Simulation summary

Task: estimate the transition-state theory on r2SCAN+rVV10 result for the reaction O-[C4H12NSi]* + HfI4 → O-HfI3* + [C4H12NSi]I at a full inhibitor layer of bis(dimethylamino)dimethylsilane (bound by SiMe2(NMe2)2 + H* → SiC4H12N* + C2H7N; 1.7 per nm²), less one molecule per cell, on amorphous HfO2 surface with an OH density of 6.7 nm⁻² (1.19 nm² slab cell, gas phase at 10 Pa) (remark: not checked against measurements; one patch of a glass that a learned potential made; with estimated vibrations).
Answer: log10 of the net turnover frequency in s⁻¹ at 150 °C, neglecting competing reactions -5.1, log10 of the net turnover frequency in s⁻¹ at 250 °C, neglecting competing reactions -3.7 and log10 of the net turnover frequency in s⁻¹ at 350 °C, neglecting competing reactions -3.4

Task: estimate the transition-state theory on rev-vdW-DF2//r2SCAN+rVV10 result for the reaction Ru(tmm)(CO)3 → Ru(CO)3* + tmm* (Ru(tmm)(CO)3 = tricarbonyl(trimethylenemethane)ruthenium) on (110)-oriented Mo with a (2×1) superstructure of O in threefold hollows (one O per two surface Mo atoms) (1.12 nm² slab cell, gas phase at 10 Pa) (remark: this method missed its lab check on sticking probabilities; a lower, reacted state exists; crowded by its periodic images; the product can fall back, so it assumes a further step that takes 1 s; with estimated vibrations).
Answer: log10 of the net turnover frequency in s⁻¹ at 150 °C, neglecting competing reactions -5.8, log10 of the net turnover frequency in s⁻¹ at 250 °C, neglecting competing reactions -7.7, log10 of the net turnover frequency in s⁻¹ at 350 °C, neglecting competing reactions -8.9 and log10 of the net turnover frequency in s⁻¹ at 450 °C, neglecting competing reactions -9.7

Q: What does transition-state theory on optB88-vdW//r2SCAN+rVV10 give for the reaction [C7H8N]* + HfCl4 → Cl* + [C7H8N]HfCl3 at a full inhibitor layer of p-toluidine (bound by toluidine → C7H8N* + ½ H2; 4.0 per nm²), less one molecule per cell, on bare Cu(111) (1.48 nm² cell, gas at 10 Pa) (remark: not checked against measurements; from a constrained structure, not a true saddle; the products lie above the transition state; the top may be a constrained point on the way into the layer; with estimated vibrations)?
A: The log10 of the net turnover frequency in s⁻¹ at 150 °C, neglecting competing reactions is -5.7, the log10 of the net turnover frequency in s⁻¹ at 250 °C, neglecting competing reactions is -1.3 and the log10 of the net turnover frequency in s⁻¹ at 350 °C, neglecting competing reactions is -0.6.

Q: What does transition-state theory on rev-vdW-DF2//r2SCAN+rVV10 give for the reaction [C6H6N]* + GaMe3 → Me* + [C6H6N]GaMe2 (GaMe3 = trimethylgallium) at a full inhibitor layer of aniline (bound by aniline → C6H6N* + ½ H2; 4.5 per nm²), less one molecule per cell, on bare TiN(100) (1.78 nm² cell, gas at 10 Pa) (remark: not checked against measurements; with estimated vibrations)?
A: The log10 of the net turnover frequency in s⁻¹ at 150 °C, neglecting competing reactions is -10.6, the log10 of the net turnover frequency in s⁻¹ at 250 °C, neglecting competing reactions is -7.6 and the log10 of the net turnover frequency in s⁻¹ at 350 °C, neglecting competing reactions is -5.5.

Task: estimate the transition-state theory on optB88-vdW//r2SCAN+rVV10 result for the reaction Ru(tmm)(CO)3 → Ru(tmm)(CO)2* + CO (Ru(tmm)(CO)3 = tricarbonyl(trimethylenemethane)ruthenium) at a full inhibitor layer of (dimethylamino)dimethyl(octyl)silane (bound by SiMe2(nOct)(NMe2) + H* → SiC10H23* + C2H7N; 2.8 per nm²), less one molecule per cell, on amorphous SiO2 surface with an OH density of 4.1 nm⁻² (1.45 nm² slab cell, gas phase at 10 Pa) (remark: not checked against measurements; an unconfirmed saddle; one patch of a glass that a learned potential made; the reference layer relaxed to a lower form; the separated products may be too high; the slab has a lower form; with estimated vibrations).
Answer: log10 of the net turnover frequency in s⁻¹ at 150 °C, neglecting competing reactions -12.7, log10 of the net turnover frequency in s⁻¹ at 250 °C, neglecting competing reactions -10.6 and log10 of the net turnover frequency in s⁻¹ at 350 °C, neglecting competing reactions -9.1

Task: estimate the transition-state theory on r2SCAN+rVV10 result for the reaction Ru(tmm)(CO)3 → C7H5O3Ru* + H* (by C-H scission, and then H2O leaves to the gas; Ru(tmm)(CO)3 = tricarbonyl(trimethylenemethane)ruthenium) at a full inhibitor layer of butanethiol (bound by BuSH + OH* → C4H9S* + H2O; 5.7 per nm²), less one molecule per cell, on w-CoO(0001) with a bridging OH density of 5.7 × 10¹⁴ cm⁻² (Co native oxide model) (1.40 nm² slab cell, gas phase at 10 Pa) (remark: not checked against measurements; from a constrained structure, not a true saddle; the highest top is that of the by-product's leaving; the true top may be higher; with estimated vibrations).
Answer: log10 of the net turnover frequency in s⁻¹ at 150 °C, neglecting competing reactions -36.0, log10 of the net turnover frequency in s⁻¹ at 250 °C, neglecting competing reactions -29.3 and log10 of the net turnover frequency in s⁻¹ at 350 °C, neglecting competing reactions -24.7

Task: estimate the transition-state theory on rev-vdW-DF2//r2SCAN+rVV10 result for the reaction HfCpCl3 → Hf(C5H5)Cl2* + Cl* (HfCpCl3 = trichloro(cyclopentadienyl)hafnium) on bare cubic TaN(100), distorted (1.54 nm² slab cell, gas phase at 10 Pa) (remark: this method missed its lab check on sticking probabilities; a structure isn't fully relaxed; its electronic state is in doubt; the ideal slab's distortion is peculiar to this cell; the product can fall back, so it assumes a further step that takes 1 s).
Answer: log10 of the net turnover frequency in s⁻¹ at 150 °C, neglecting competing reactions -1.0, log10 of the net turnover frequency in s⁻¹ at 250 °C, neglecting competing reactions -0.6, log10 of the net turnover frequency in s⁻¹ at 350 °C, neglecting competing reactions -0.4 and log10 of the net turnover frequency in s⁻¹ at 450 °C, neglecting competing reactions -0.3

Q: What does transition-state theory on r2SCAN+rVV10 give for the reaction MoOCl4 → MoCl4* + O* on (2×1)-reconstructed Si(100) with each dimer capped by one NH2 and one H (NH2 groups all on the same side of the row) (1.18 nm² slab cell, gas phase at 10 Pa) (remark: this method missed its lab check on sticking probabilities; an electron probably moves on adsorption; with estimated vibrations)?
A: The log10 of the net turnover frequency in s⁻¹ at 150 °C, neglecting competing reactions is 2.9, the log10 of the net turnover frequency in s⁻¹ at 250 °C, neglecting competing reactions is 4.1, the log10 of the net turnover frequency in s⁻¹ at 350 °C, neglecting competing reactions is 4.0 and the log10 of the net turnover frequency in s⁻¹ at 450 °C, neglecting competing reactions is 3.8.

Q: What does transition-state theory on r2SCAN+rVV10 give for the reaction Ru(EtCp)2 → C14H17Ru* + H* (by C-H scission; Ru(EtCp)2 = bis(ethylcyclopentadienyl)ruthenium) at a full inhibitor layer of aniline (bound by aniline → C6H6N* + ½ H2; 4.3 per nm²), less one molecule per cell, on bare NiAl(110) surface (0.92 nm² slab cell, gas phase at 10 Pa) (remark: not checked against measurements; assumes that the H is carried off; crowded by its periodic images; with estimated vibrations)?
A: The log10 of the net turnover frequency in s⁻¹ at 150 °C, neglecting competing reactions is -13.0, the log10 of the net turnover frequency in s⁻¹ at 250 °C, neglecting competing reactions is -10.6 and the log10 of the net turnover frequency in s⁻¹ at 350 °C, neglecting competing reactions is -8.9.

Task: estimate the transition-state theory on optB88-vdW//r2SCAN+rVV10 result for the reaction HfCl4 → HfCl3* + Cl* at a full inhibitor layer of 3-hexyne (bound by hexyne → C6H10*; 0.6 per nm²) on Ru(0001) surface covered by disordered RuO2 with 3.8 OH/nm² (Ru native-oxide model) (1.57 nm² slab cell, gas phase at 10 Pa) (remark: not checked against measurements; its electronic state is in doubt; one patch of a glass that a learned potential made; the product can fall back, so it assumes a further step that takes 1 s; with estimated vibrations).
Answer: log10 of the net turnover frequency in s⁻¹ at 150 °C, neglecting competing reactions -3.5, log10 of the net turnover frequency in s⁻¹ at 250 °C, neglecting competing reactions -2.8 and log10 of the net turnover frequency in s⁻¹ at 350 °C, neglecting competing reactions -2.4

Q: What does transition-state theory on optB88-vdW//r2SCAN+rVV10 give for the reaction C6H15O3Si* + H2O → Si(nPr)(OMe)3 + OH* at a full inhibitor layer of trimethoxy(propyl)silane (bound by Si(nPr)(OMe)3 → SiC6H15O3* + ½ H2; 1.8 per nm²) on Pt(111) (clean surface) (1.67 nm² slab cell, gas phase at 10 Pa) (remark: r2SCAN+rVV10 missed its lab check on layers' densities and losses; the loss may only thin the layer)?
A: The log10 of the net turnover frequency in s⁻¹ at 150 °C, neglecting competing reactions is -11.8, the log10 of the net turnover frequency in s⁻¹ at 250 °C, neglecting competing reactions is -9.3, the log10 of the net turnover frequency in s⁻¹ at 350 °C, neglecting competing reactions is -7.7 and the log10 of the net turnover frequency in s⁻¹ at 450 °C, neglecting competing reactions is -6.4.

Q: What does transition-state theory on HSE06-D3(BJ)//r2SCAN+rVV10 give for the reaction Ru(C5H5)* + H2 → RuH(C5H5)* + H* (with that H on an atom that held the fragment) on amorphous TiO2 with 4.1 OH per nm² after RuCp2 chemisorption by O-H* + RuCp2 → O-Ru(C5H5)* + CpH (1.46 nm² slab cell, gas phase at 10 Pa) (remark: not checked against measurements; a lower path may exist; includes a rearrangement of the surface; one patch of a glass that a learned potential made; the path runs on past a lower product; the product can fall back, so it assumes a further step that takes 1 s)?
A: The log10 of the net turnover frequency in s⁻¹ at 150 °C, neglecting competing reactions is -15.1, the log10 of the net turnover frequency in s⁻¹ at 250 °C, neglecting competing reactions is -14.3, the log10 of the net turnover frequency in s⁻¹ at 350 °C, neglecting competing reactions is -13.8 and the log10 of the net turnover frequency in s⁻¹ at 450 °C, neglecting competing reactions is -13.4.

Task: estimate the transition-state theory on optB88-vdW//r2SCAN+rVV10 result for the reaction [C3H4F3S]* + MoCl5 → Cl* + [C3H4F3S]MoCl4 at a full inhibitor layer of CF3C2H4SH (bound by CF3C2H4SH → C3H4SF3* + ½ H2; 6.1 per nm²) on bare W(110) (1.48 nm² cell, gas at 10 Pa) (remark: not checked against measurements; from a constrained structure, not a true saddle; the final products' energy is unknown; the top may be a constrained point on the way into the layer; with estimated vibrations).
Answer: log10 of the net turnover frequency in s⁻¹ at 250 °C, neglecting competing reactions -58.1, log10 of the net turnover frequency in s⁻¹ at 400 °C, neglecting competing reactions -45.5 and log10 of the net turnover frequency in s⁻¹ at 550 °C, neglecting competing reactions -37.4

Task: estimate the transition-state theory on ωB97M-V//r2SCAN+rVV10 result for the reaction Ge-H* + Si3H8 → Ge-SiH(SiH3)2* + H2 on Si0.5Ge0.5(100)-(2×1):H (1 H per dimer atom) (1.22 nm² slab cell, gas phase at 10 Pa) (remark: r2SCAN+rVV10 missed its lab check on sticking probabilities; one random arrangement of the alloy).
Answer: log10 of the net turnover frequency in s⁻¹ at 150 °C, neglecting competing reactions -19.9, log10 of the net turnover frequency in s⁻¹ at 250 °C, neglecting competing reactions -16.2, log10 of the net turnover frequency in s⁻¹ at 350 °C, neglecting competing reactions -13.6 and log10 of the net turnover frequency in s⁻¹ at 450 °C, neglecting competing reactions -11.7

Q: What does transition-state theory on r2SCAN+rVV10 give for the reaction Al(iBu)3 → Al(iBu)2* + iBu* (Al(iBu)3 = triisobutylaluminium) at a full inhibitor layer of (dimethylamino)trimethylsilane (bound by SiMe3(NMe2) → SiC5H14N* + ½ H2; 1.9 per nm²), less one molecule per cell, on Ru(0001) (clean surface) (1.57 nm² slab cell, gas phase at 10 Pa) (remark: not checked against measurements; from a constrained structure, not a true saddle; with estimated vibrations)?
A: The log10 of the net turnover frequency in s⁻¹ at 150 °C, neglecting competing reactions is 4.3, the log10 of the net turnover frequency in s⁻¹ at 250 °C, neglecting competing reactions is 4.2 and the log10 of the net turnover frequency in s⁻¹ at 350 °C, neglecting competing reactions is 4.1.

Task: estimate the transition-state theory on rev-vdW-DF2//r2SCAN+rVV10 result for the reaction [C2H5O]* + Ru(tmm)(CO)3 → [C2H5O]Ru(tmm)(CO)2* + CO (Ru(tmm)(CO)3 = tricarbonyl(trimethylenemethane)ruthenium) at a full inhibitor layer of ethanol (bound by EtOH + OH* → C2H5O* + H2O; 4.5 per nm²) on hydroxylated ZrO2(-111) in the monoclinic phase, with 4.5 bridging OH/nm² (1.33 nm² slab cell, gas phase at 10 Pa) (remark: not checked against measurements; an unconfirmed saddle; with estimated vibrations).
Answer: log10 of the net turnover frequency in s⁻¹ at 150 °C, neglecting competing reactions -24.1, log10 of the net turnover frequency in s⁻¹ at 250 °C, neglecting competing reactions -19.7 and log10 of the net turnover frequency in s⁻¹ at 350 °C, neglecting competing reactions -16.6

Task: estimate the transition-state theory on rev-vdW-DF2//r2SCAN+rVV10 result for the reaction MoH2(C5H5)* + H2 → MoH3(C5H5)* + H* (with that H on an atom that held the fragment) on amorphous Al2O3 with 7.2 OH per nm², carrying the product of O-H* + MoCp2H2 → O-MoH2(C5H5)* + CpH (1.11 nm² slab cell, gas phase at 10 Pa) (remark: not checked against measurements; one patch of a glass that a learned potential made; the product can fall back, so it assumes a further step that takes 1 s; the slab has a lower form).
Answer: log10 of the net turnover frequency in s⁻¹ at 150 °C, neglecting competing reactions -19.1, log10 of the net turnover frequency in s⁻¹ at 250 °C, neglecting competing reactions -17.5, log10 of the net turnover frequency in s⁻¹ at 350 °C, neglecting competing reactions -16.4 and log10 of the net turnover frequency in s⁻¹ at 450 °C, neglecting competing reactions -15.6

Task: estimate the transition-state theory on rev-vdW-DF2//r2SCAN+rVV10 result for the reaction [C2H5O]* + HfCl4 → Cl* + [C2H5O]HfCl3 at a full inhibitor layer of ethanol (bound by EtOH + OH* → C2H5O* + H2O; 5.6 per nm²), less one molecule per cell, on Cu2O(100) with a bridging OH density of 5.6 nm⁻², as a model of the native oxide on Cu (1.43 nm² slab cell, gas phase at 10 Pa) (remark: not checked against measurements; from a constrained structure, not a true saddle; in the adsorbed product the ligand only bridges to the surface; other bonds change too; the top may be a constrained point on the way into the layer; with estimated vibrations).
Answer: log10 of the net turnover frequency in s⁻¹ at 150 °C, neglecting competing reactions -2.8, log10 of the net turnover frequency in s⁻¹ at 250 °C, neglecting competing reactions -2.4 and log10 of the net turnover frequency in s⁻¹ at 350 °C, neglecting competing reactions -2.0

Task: estimate the transition-state theory on rev-vdW-DF2//r2SCAN+rVV10 result for the reaction MoCl5 → MoCl4* + Cl* at a full inhibitor layer of aniline (bound by aniline → C6H6N* + ½ H2; 2.4 per nm²), less one molecule per cell, on Ta(110) (clean surface) (1.23 nm² slab cell, gas phase at 10 Pa) (remark: not checked against measurements; its electronic state is in doubt; the product can fall back, so it assumes a further step that takes 1 s; with estimated vibrations).
Answer: log10 of the net turnover frequency in s⁻¹ at 250 °C, neglecting competing reactions -1.4, log10 of the net turnover frequency in s⁻¹ at 400 °C, neglecting competing reactions -1.1 and log10 of the net turnover frequency in s⁻¹ at 550 °C, neglecting competing reactions -0.9

Q: What does transition-state theory on r2SCAN+rVV10 give for the reaction MoCl5 → MoCl3* + Cl* + Cl* (in which further bonds part too) on uncovered t-W2N(001), β-Mo2N prototype (1.46 nm² slab cell, gas phase at 10 Pa) (remark: this method missed its lab check on sticking probabilities; other bonds change too; the product can fall back, so it assumes a further step that takes 1 s; the slab has a lower form)?
A: The log10 of the net turnover frequency in s⁻¹ at 150 °C, neglecting competing reactions is 3.6, the log10 of the net turnover frequency in s⁻¹ at 250 °C, neglecting competing reactions is 3.1, the log10 of the net turnover frequency in s⁻¹ at 350 °C, neglecting competing reactions is 2.7 and the log10 of the net turnover frequency in s⁻¹ at 450 °C, neglecting competing reactions is 2.4.

Q: What does transition-state theory on HSE06-D3(BJ)//r2SCAN+rVV10 give for the reaction Ru(dmpd)* + H2 → RuH(dmpd)* + H* (with that H on an atom that held the fragment) on amorphous Si3N4 with 4.3 NH2 and 4.3 NH per nm², carrying the product of N-H* + Ru(dmpd)2 → N-Ru(dmpd)* + Hdmpd (1.16 nm² slab cell, gas phase at 10 Pa) (remark: not checked against measurements; its edge-sharing tetrahedra may be unusually reactive; one patch of a glass that a learned potential made; the precursor's own reaction is doubtful; the product can fall back, so it assumes a further step that takes 1 s; the slab has a lower form)?
A: The log10 of the net turnover frequency in s⁻¹ at 150 °C, neglecting competing reactions is -7.1, the log10 of the net turnover frequency in s⁻¹ at 250 °C, neglecting competing reactions is -7.8, the log10 of the net turnover frequency in s⁻¹ at 350 °C, neglecting competing reactions is -8.3 and the log10 of the net turnover frequency in s⁻¹ at 450 °C, neglecting competing reactions is -8.6.

Task: estimate the transition-state theory on r2SCAN+rVV10 result for the reaction RuCpEt(CO)2 → C9H9O2Ru* + H* (by C-H scission; RuCpEt(CO)2 = dicarbonyl(cyclopentadienyl)(ethyl)ruthenium) on Co(0001) (clean surface) (0.84 nm² slab cell, gas phase at 10 Pa) (remark: this method missed its lab check on sticking probabilities; assumes that the H is carried off; with estimated vibrations).
Answer: log10 of the net turnover frequency in s⁻¹ at 150 °C, neglecting competing reactions 4.2, log10 of the net turnover frequency in s⁻¹ at 250 °C, neglecting competing reactions 4.2, log10 of the net turnover frequency in s⁻¹ at 350 °C, neglecting competing reactions 4.1 and log10 of the net turnover frequency in s⁻¹ at 450 °C, neglecting competing reactions 4.1

Q: What does transition-state theory on rev-vdW-DF2//r2SCAN+rVV10 give for the reaction MoOCl3* + H2 → MoHCl3(OH)* on amorphous MoO3 with 4.1 OH per nm² (a model of molybdenum's native oxide), carrying the product of MoOCl4 → MoOCl3* + Cl* (1.46 nm² slab cell, gas phase at 10 Pa) (remark: not checked against measurements; one patch of a glass that a learned potential made; the precursor's own reaction is doubtful; the product can fall back, so it assumes a further step that takes 1 s; with estimated vibrations)?
A: The log10 of the net turnover frequency in s⁻¹ at 150 °C, neglecting competing reactions is -26.0, the log10 of the net turnover frequency in s⁻¹ at 250 °C, neglecting competing reactions is -23.2, the log10 of the net turnover frequency in s⁻¹ at 350 °C, neglecting competing reactions is -21.4 and the log10 of the net turnover frequency in s⁻¹ at 450 °C, neglecting competing reactions is -20.1.

Task: estimate the transition-state theory on optB88-vdW//r2SCAN+rVV10 result for the reaction SiMe3(NMe2) → SiMe3* + NMe2* (SiMe3(NMe2) = (dimethylamino)trimethylsilane) on bare β-Mo2N(001) (1.44 nm² slab cell, gas phase at 10 Pa) (remark: r2SCAN+rVV10 missed its lab check on sticking probabilities; its electronic state is in doubt; r2SCAN+rVV10's magnetism here may be an artefact; the path was followed in a higher electronic state; the product can fall back, so it assumes a further step that takes 1 s; the slab has a lower form; with estimated vibrations).
Answer: log10 of the net turnover frequency in s⁻¹ at 150 °C, neglecting competing reactions -2.3, log10 of the net turnover frequency in s⁻¹ at 250 °C, neglecting competing reactions -4.2, log10 of the net turnover frequency in s⁻¹ at 350 °C, neglecting competing reactions -6.1 and log10 of the net turnover frequency in s⁻¹ at 450 °C, neglecting competing reactions -7.5